With HSE06, we obtain for Li7TaO6 (lithium tantalum oxide) (space group R3, no. 146) (remark: doubtful) a mean electron effective mass of 2.40 electron masses.
With PBEsol, we obtain for ordered GeSe0.5Te0.5 (space group Cm, no. 8) (remark: doubtful) a mean electron effective mass of 0.21 electron masses.